LAK on r²SCAN geometries gives an O atom (neighbours Zn at 1.93 Å (which has 4 O), Zn at 1.98 Å (4 O), Zn at 2.00 Å (4 O), Zn at 2.02 Å (4 O); 3.18 Å from the defect) at an O vacancy (charge +1; the missing O was bonded to 1 Ga and 2 Zn; nearest metals Ga at 1.6 Å, Zn at 1.9 Å, Zn at 2.1 Å, Ga at 2.9 Å and Zn at 3.4 Å) in non-crystalline Ga-Zn oxide of metal composition Ga:Zn = 1:2 (remark: not checked against measurements; a learned potential made the glass; this form is never the stable one in HSE06) an isotropic ¹⁷O hyperfine coupling of -30.3 MHz, a principal ¹⁷O hyperfine value (smallest in size) of -21.7 MHz, a principal ¹⁷O hyperfine value (middle in size) of -21.8 MHz and a principal ¹⁷O hyperfine value (largest in size) of -47.4 MHz.
r²SCAN predicts that an O atom (neighbours Ga at 1.83 Å (which has 3 O), In at 2.13 Å (5 O), In at 2.13 Å (6 O); 2.98 Å from the defect) at an O vacancy with one H 3.9 Å away (charge 0; as H on metal; the missing O was bonded to 1 In and 2 Ga; the metals nearest to the vacant site are Ga at 1.4 Å, In at 2.2 Å, In at 2.5 Å, In at 2.6 Å and In at 3.6 Å) in non-crystalline In-Ga oxide of metal composition In:Ga = 3:1 (remark: not checked against measurements; a learned potential made the glass; this form is never the stable one in HSE06) has an isotropic ¹⁷O hyperfine coupling of -39.0 MHz, a principal ¹⁷O hyperfine value (smallest in size) of -27.1 MHz, a principal ¹⁷O hyperfine value (middle in size) of -27.6 MHz and a principal ¹⁷O hyperfine value (largest in size) of -62.3 MHz.
HSE06 on r²SCAN geometries predicts that an O atom (neighbours In at 2.13 Å (which has 5 O), In at 2.13 Å (6 O), In at 2.17 Å (4 O), Zn at 2.21 Å (5 O); 2.9 Å from the defect) at an O vacancy with one H 2.3 Å away (charge 0; as H on metal; the missing O was bonded to 3 In; the metals nearest to the vacant site are In at 1.9 Å, In at 2.1 Å, In at 2.2 Å, In at 2.9 Å and In at 3.3 Å) in non-crystalline In-Zn oxide of metal composition In:Zn = 5:1 (remark: not checked against measurements; a learned potential made the glass; it may ionize in a larger cell; this form is never the stable one in HSE06) has an isotropic ¹⁷O hyperfine coupling of -44.4 MHz, a principal ¹⁷O hyperfine value (smallest in size) of -35.2 MHz, a principal ¹⁷O hyperfine value (middle in size) of -35.8 MHz and a principal ¹⁷O hyperfine value (largest in size) of -62.2 MHz.
LAK on r²SCAN geometries predicts that an O atom (neighbours In at 2.05 Å (which has 3 O), In at 2.08 Å (5 O), In at 2.12 Å (5 O); 2.66 Å from the defect) at an O vacancy holding one H (charge 0; as H on metal; the missing O was bonded to 3 In and 1 Ga; nearest metals Ga at 1.8 Å, In at 2.3 Å, In at 2.5 Å, In at 2.8 Å and In at 3.5 Å) in amorphous indium gallium zinc oxide with an atomic ratio of In:Ga:Zn = 10:1:1 (remark: not checked against measurements; a learned potential made the glass; it may ionize in a larger cell; this form is never the stable one in HSE06) has an isotropic ¹⁷O hyperfine coupling of -63.2 MHz, a principal ¹⁷O hyperfine value (smallest in size) of -49.7 MHz, a principal ¹⁷O hyperfine value (middle in size) of -50.1 MHz and a principal ¹⁷O hyperfine value (largest in size) of -89.8 MHz.
r²SCAN predicts that an O atom (neighbours Zn at 1.98 Å (which has 4 O), In at 2.08 Å (4 O), Ga at 2.20 Å (4 O), In at 2.39 Å (6 O); 1.7 Å from the defect) at an O vacancy with one H 4.0 Å away (charge 0; as H on metal; the missing O was bonded to 2 In and 2 Ga; the metals nearest to the vacant site are In at 1.7 Å, Zn at 1.8 Å, Ga at 2.2 Å, Ga at 3.2 Å and Ga at 3.6 Å) in amorphous indium gallium zinc oxide with an atomic ratio of In:Ga:Zn = 2:3:1 (remark: not checked against measurements; a learned potential made the glass; it may ionize in a larger cell; this form is never the stable one in HSE06) has an isotropic ¹⁷O hyperfine coupling of -50.7 MHz, a principal ¹⁷O hyperfine value (smallest in size) of -32.9 MHz, a principal ¹⁷O hyperfine value (middle in size) of -33.1 MHz and a principal ¹⁷O hyperfine value (largest in size) of -86.2 MHz.
HSE06 on r²SCAN geometries predicts that an O atom (neighbours Ga at 1.84 Å (which has 3 O), Ga at 1.88 Å (4 O), Zn at 2.01 Å (3 O); 2.56 Å from the defect) at an O vacancy holding one H (charge 0; as H on metal; the missing O was bonded to 2 Ga and 2 Zn; nearest metals Zn at 1.8 Å, Ga at 2.1 Å, Zn at 2.6 Å, Ga at 2.8 Å and Zn at 3.1 Å) in non-crystalline Ga-Zn oxide of metal composition Ga:Zn = 1:1 (remark: not checked against measurements; a learned potential made the glass; it may ionize in a larger cell; this form is never the stable one in HSE06) has an isotropic ¹⁷O hyperfine coupling of -80.2 MHz, a principal ¹⁷O hyperfine value (smallest in size) of -70.6 MHz, a principal ¹⁷O hyperfine value (middle in size) of -71.5 MHz and a principal ¹⁷O hyperfine value (largest in size) of -98.6 MHz.
HSE06 on r²SCAN geometries predicts that an O atom (neighbours Ga at 1.87 Å (which has 5 O), Zn at 1.93 Å (4 O), Zn at 2.10 Å (4 O); 2.51 Å from the defect) at an O vacancy holding two H (charge +1; as two H on metals; the missing O was bonded to 2 Ga and 1 Zn; nearest metals Ga at 1.8 Å, Ga at 2.2 Å, Zn at 2.3 Å, Ga at 2.9 Å and Ga at 3.2 Å) in amorphous Ga-Zn oxide (Ga:Zn = 5:1) (remark: a learned potential made the glass; the structure isn't a minimum in HSE06; this form is never the stable one in HSE06) has an isotropic ¹⁷O hyperfine coupling of -11.9 MHz, a principal ¹⁷O hyperfine value (smallest in size) of -0.4 MHz, a principal ¹⁷O hyperfine value (middle in size) of -0.7 MHz and a principal ¹⁷O hyperfine value (largest in size) of -34.5 MHz.
r²SCAN gives an O atom (neighbours Ga at 1.83 Å (which has 3 O), In at 2.05 Å (4 O), In at 2.15 Å (6 O); 3.7 Å from the defect) at an O vacancy holding one H (charge 0; as H on metal; the missing O was bonded to 2 In and 1 Ga; nearest metals In at 2.0 Å, In at 2.1 Å, Ga at 2.2 Å, Ga at 3.4 Å and In at 3.5 Å) in a-InGaZnO₄ obtained at a quenching rate of 270 K ps⁻¹ (remark: not checked against measurements; a learned potential made the glass; the structure isn't a minimum in HSE06; this form is never the stable one in HSE06) an isotropic ¹⁷O hyperfine coupling of -46.7 MHz, a principal ¹⁷O hyperfine value (smallest in size) of -31.6 MHz, a principal ¹⁷O hyperfine value (middle in size) of -32.0 MHz and a principal ¹⁷O hyperfine value (largest in size) of -76.5 MHz.
HSE06 on r²SCAN geometries gives an O atom (neighbours Ga at 1.90 Å (which has 4 O), In at 2.13 Å (5 O), In at 2.29 Å (6 O); 2.23 Å from the defect) at an O vacancy (charge +1; the missing O was bonded to 2 In and 1 Ga; nearest metals In at 2.0 Å, Ga at 2.0 Å, In at 2.0 Å, In at 3.5 Å and In at 3.9 Å) in non-crystalline In-Ga oxide of metal composition In:Ga = 2:1 (remark: not checked against measurements; a learned potential made the glass; the structure isn't a minimum in HSE06; it may ionize in a larger cell; this form is never the stable one in HSE06) an isotropic ¹⁷O hyperfine coupling of -49.5 MHz, a principal ¹⁷O hyperfine value (smallest in size) of -39.7 MHz, a principal ¹⁷O hyperfine value (middle in size) of -39.9 MHz and a principal ¹⁷O hyperfine value (largest in size) of -69.0 MHz.
HSE06 on r²SCAN geometries predicts that an O atom (neighbours Zn at 1.98 Å (which has 5 O), In at 2.07 Å (6 O), In at 2.08 Å (4 O); 2.6 Å from the defect) at an O vacancy with one H 3.4 Å away (charge 0; as H on metal; the missing O was bonded to 3 In and 1 Zn; the metals nearest to the vacant site are Ga at 1.7 Å, In at 1.8 Å, In at 2.3 Å, Zn at 2.9 Å and In at 3.6 Å) in amorphous indium gallium zinc oxide with an atomic ratio of In:Ga:Zn = 2:1:1 (remark: not checked against measurements; a learned potential made the glass; this form is never the stable one in HSE06) has an isotropic ¹⁷O hyperfine coupling of -50.7 MHz, a principal ¹⁷O hyperfine value (smallest in size) of -38.1 MHz, a principal ¹⁷O hyperfine value (middle in size) of -38.6 MHz and a principal ¹⁷O hyperfine value (largest in size) of -75.4 MHz.
r²SCAN gives an O atom (neighbours Ga at 1.86 Å (which has 4 O), In at 2.20 Å (6 O), In at 2.30 Å (3 O), In at 2.56 Å (6 O); 5.27 Å from the defect) at an O vacancy holding one H (charge 0; as H on metal; the missing O was bonded to 3 In and 1 Ga; nearest metals Ga at 2.1 Å, In at 2.5 Å, In at 2.7 Å, In at 3.2 Å and In at 3.2 Å) in amorphous In-Ga oxide (In:Ga = 1:1) (remark: not checked against measurements; a learned potential made the glass; this form is never the stable one in HSE06) an isotropic ¹⁷O hyperfine coupling of -44.0 MHz, a principal ¹⁷O hyperfine value (smallest in size) of -34.2 MHz, a principal ¹⁷O hyperfine value (middle in size) of -34.3 MHz and a principal ¹⁷O hyperfine value (largest in size) of -63.4 MHz.
LAK on r²SCAN geometries predicts that an O atom (neighbours Zn at 1.91 Å (which has 4 O), Zn at 1.92 Å (4 O), Zn at 1.94 Å (3 O); 2.69 Å from the defect) at an O vacancy with one H 3.4 Å away (charge 0; as H on metal; the missing O was bonded to 1 In, 2 Ga and 1 Zn; the metals nearest to the vacant site are In at 1.8 Å, Zn at 2.0 Å, Ga at 2.5 Å, Ga at 3.2 Å and Ga at 3.3 Å) in amorphous indium gallium zinc oxide with an atomic ratio of In:Ga:Zn = 1:2:1 (remark: not checked against measurements; a learned potential made the glass; this form is never the stable one in HSE06) has an isotropic ¹⁷O hyperfine coupling of -52.4 MHz, a principal ¹⁷O hyperfine value (smallest in size) of -41.3 MHz, a principal ¹⁷O hyperfine value (middle in size) of -41.8 MHz and a principal ¹⁷O hyperfine value (largest in size) of -74.0 MHz.
LAK on r²SCAN geometries gives an O atom (neighbours Zn at 1.91 Å (which has 3 O), In at 2.14 Å (6 O), In at 2.20 Å (6 O); 2.99 Å from the defect) at an O vacancy holding one H (charge 0; as H on metal; the missing O was bonded to 1 In, 1 Ga and 1 Zn; nearest metals Zn at 1.7 Å, Ga at 1.8 Å, In at 2.3 Å, Zn at 3.4 Å and Zn at 3.5 Å) in amorphous indium gallium zinc oxide with an atomic ratio of In:Ga:Zn = 5:1:6 (remark: not checked against measurements; a learned potential made the glass; it may ionize in a larger cell; this form is never the stable one in HSE06) an isotropic ¹⁷O hyperfine coupling of -51.7 MHz, a principal ¹⁷O hyperfine value (smallest in size) of -40.3 MHz, a principal ¹⁷O hyperfine value (middle in size) of -40.6 MHz and a principal ¹⁷O hyperfine value (largest in size) of -74.2 MHz.
LAK on r²SCAN geometries predicts that an O atom (neighbours Ga at 1.83 Å (which has 4 O), Zn at 1.97 Å (4 O), In at 2.10 Å (4 O); 3.11 Å from the defect) at an O vacancy holding one H (charge 0; as H on metal; the missing O was bonded to 1 In and 2 Ga; nearest metals Ga at 1.8 Å, Ga at 2.0 Å, In at 2.4 Å, Zn at 3.3 Å and In at 3.6 Å) in amorphous In-Ga-Zn oxide (In:Ga:Zn = 1:3:2) (remark: not checked against measurements; a learned potential made the glass; this form is never the stable one in HSE06) has an isotropic ¹⁷O hyperfine coupling of -70.8 MHz, a principal ¹⁷O hyperfine value (smallest in size) of -59.0 MHz, a principal ¹⁷O hyperfine value (middle in size) of -59.2 MHz and a principal ¹⁷O hyperfine value (largest in size) of -94.2 MHz.
LAK on r²SCAN geometries predicts that an O atom (neighbours Ga at 1.86 Å (which has 4 O), Ga at 1.89 Å (4 O), Ga at 2.00 Å (4 O); 2.62 Å from the defect) at an O vacancy (charge +1; the missing O was bonded to 2 Ga and 1 Zn; nearest metals Ga at 1.6 Å, Zn at 1.8 Å, Ga at 3.1 Å, Zn at 3.3 Å and Ga at 3.5 Å) in non-crystalline Ga-Zn oxide of metal composition Ga:Zn = 2:1 (remark: not checked against measurements; a learned potential made the glass; this form is never the stable one in HSE06) has an isotropic ¹⁷O hyperfine coupling of -84.0 MHz, a principal ¹⁷O hyperfine value (smallest in size) of -77.0 MHz, a principal ¹⁷O hyperfine value (middle in size) of -77.0 MHz and a principal ¹⁷O hyperfine value (largest in size) of -98.0 MHz.
r²SCAN predicts that an O atom (neighbours Zn at 1.98 Å (which has 2 O), Zn at 2.04 Å (4 O), Zn at 2.16 Å (4 O), In at 2.22 Å (5 O), Zn at 2.28 Å (4 O); 3.1 Å from the defect) at an O vacancy holding one H (charge 0; as H on metal; the missing O was bonded to 1 In and 3 Zn; nearest metals Zn at 1.7 Å, Zn at 2.0 Å, Zn at 2.2 Å, In at 2.7 Å and Zn at 3.2 Å) in non-crystalline In-Zn oxide of metal composition In:Zn = 1:5 (remark: not checked against measurements; a learned potential made the glass) has an isotropic ¹⁷O hyperfine coupling of -52.7 MHz, a principal ¹⁷O hyperfine value (smallest in size) of -41.6 MHz, a principal ¹⁷O hyperfine value (middle in size) of -41.8 MHz and a principal ¹⁷O hyperfine value (largest in size) of -74.7 MHz.